Calculated properties

Q: What does mBEEF give for ScPtP [P$\bar{6}$m2]?
A: The density of states within about 0.2 eV of the Fermi energy is 0.375 states/eV per atom and the average Fermi velocity is 5.516 10⁵ m/s.

Task: estimate the WC result for InGaAsSb [R3m].
Answer: density of states within about 0.2 eV of the Fermi energy 0.111 states/eV per atom